First-principles data

[GGA-PBE] ZrTi3O8 (P-4m2): volume = 12 Å^3/atom
[r²SCAN] Ga2Al3PSb4 (R3m), +1% biaxial strain in the (0001) plane: volume = 28 Å^3/atom
[r²SCAN] Bi2InSbS6, ultrathin sheet (remark: doubtful): CBM depth below vacuum = 4.7 eV
[PET-OMAD-S (machine-learned potential)] Ga3PBiSb (P3m1): lowest zone-center optical phonon frequency (negative if imaginary) = 30.71 cm^-1
[PBE+D3(BJ)] AlN (P63/mmc): bulk modulus K = 248 GPa; vs measured: AlN (4-coordinated, P63mc): bulk modulus 194 GPa
[PBE+D3] In2GaSb3 (C222): heat of formation = -0.1 eV atom⁻¹
[PET-OMat-S+D3(BJ) (machine-learned potential)] BAl3As4 (Amm2), +1.5% biaxial strain in the (100) plane: volume = 21 Å^3/atom
[vdW-DF] wurtzite SiGe (P63mc): heat of formation = 0.1 eV atom⁻¹